Calculations on strontium boride (SrB6) in Pm-3m with DFT-PBEsol yield an isotropic aggregate V_P of 9.284 km/s, a transverse sound velocity v_t of the polycrystalline aggregate of 5.658 km/s and a Debye temperature derived from elastic moduli of 853.0 K. Experimentally, it has a Debye temperature of 889 K. With PET-OMat-S (machine-learned potential), we obtain for the Ti-Mn-Fe compound Ti3MnFe2 in P4/mmm a frequency of the lowest Γ-point optical mode (negative values denote imaginary frequencies) of 112.8 cm-1.